Calculated properties

* TaCo2B2 [No. 139]: r2SCAN mean Bader charge (Ta) 1.72 e, mean Bader charge (Co) -0.20 e, mean Bader charge (B) -0.66 e
* La6GeSb2Se3 [No. 12]: r2SCAN+rVV10 mean Bader charge (La) 1.58 e, mean Bader charge (Ge) -1.91 e, mean Bader charge (Sb) -1.65 e, mean Bader charge (Se) -1.43 e
* Zr2Zn3Al [No. 69]: r2SCAN mean Bader charge (Zr) 1.31 e, mean Bader charge (Zn) -0.95 e, mean Bader charge (Al) 0.25 e
* C7H6O4N3S2Cl [No. 1]: r2SCAN+rVV10 mean Bader charge (C) 0.23 e, mean Bader charge (H) 0.32 e, mean Bader charge (O) -1.39 e, mean Bader charge (N) -1.44 e, mean Bader charge (S) 3.23 e, mean Bader charge (Cl) -0.18 e
* Mg2Al3 [No. 166]: r2SCAN mean Bader charge (Al) -0.64 e
* Ca3AuGe3 [C2/m]: r2SCAN mean Bader charge (Ca) 1.38 e, mean Bader charge (Au) -1.11 e, mean Bader charge (Ge) -1.01 e
* LiUO2(AsO4)·4H2O [No. 85]: r2SCAN+rVV10 mean Bader charge (Li) 0.91 e, mean Bader charge (U) 3.08 e, mean Bader charge (H) 0.63 e, mean Bader charge (As) 2.86 e, mean Bader charge (O) -1.19 e
* Tl3GdI6 [No. 5]: r2SCAN+rVV10 mean Bader charge (Tl) 0.59 e, mean Bader charge (Gd) 1.87 e, mean Bader charge (I) -0.61 e
* CsAmCl3 [No. 127]: r2SCAN+rVV10 mean Bader charge (Cs) 0.88 e, mean Bader charge (Am) 1.55 e, mean Bader charge (Cl) -0.81 e
* C12H10Cl2HgN4O2 [No. 13]: r2SCAN+rVV10 mean Bader charge (Hg) 0.89 e, mean Bader charge (C) 0.43 e, mean Bader charge (O) -1.25 e, mean Bader charge (N) -1.11 e, mean Bader charge (H) 0.20 e, mean Bader charge (Cl) -0.53 e
* C15 CuBe2: r2SCAN mean Bader charge (Cu) -0.65 e, mean Bader charge (Be) 1.40 e
* Ba8Cu2Ag [No. 12]: r2SCAN mean Bader charge (Ba) 0.62 e, mean Bader charge (Cu) -1.56 e, mean Bader charge (Ag) -1.82 e
* Ce2CoRu [No. 59]: r2SCAN mean Bader charge (Ce) 0.97 e, mean Bader charge (Co) -0.81 e, mean Bader charge (Ru) -1.13 e
* La6P2Se3S [No. 12]: r2SCAN+rVV10 mean Bader charge (La) 1.61 e, mean Bader charge (P) -1.88 e, mean Bader charge (Se) -1.44 e, mean Bader charge (S) -1.56 e
* Cs2ZnO2 [P21/c]: r2SCAN mean Bader charge (Cs) 0.80 e, mean Bader charge (Zn) 1.11 e, mean Bader charge (O) -1.35 e
* YScInAl [F-43m]: r2SCAN mean Bader charge (Y) 1.34 e, mean Bader charge (Sc) 1.32 e, mean Bader charge (In) -1.40 e, mean Bader charge (Al) -1.27 e